## triclinic C10H22O4SeSn2 (space group P-1), 119Sn Mössbauer spectroscopy
r2SCAN+rVV10 results
site-averaged isomer shift δIS (CaSnO3 or SnO2 reference): 1.35 mm/s

## orthorhombic ordered SnSe1.5S0.5 (space group Pmn2_1), 119Sn Mössbauer spectroscopy
r2SCAN+rVV10 results
site-averaged isomer shift δIS (CaSnO3 or SnO2 reference): 1.30 mm/s

## La2Ir4GaSn3 (space group P-4m2), 119Sn Mössbauer spectrum
r²SCAN results
site-averaged isomer shift δIS (CaSnO3 or SnO2 reference): 1.52 mm/s

## ScRh2Sn2 (space group Pmmn), 119Sn Mössbauer spectrum
r²SCAN results
site-averaged isomer shift δIS (CaSnO3 or SnO2 reference): 1.65 mm/s

## monoclinic Mn3Sn3Te2O16 (space group Cm), 119Sn Mössbauer spectroscopy
r²SCAN results
site-averaged isomer shift δIS (CaSnO3 or SnO2 reference): 0.25 mm/s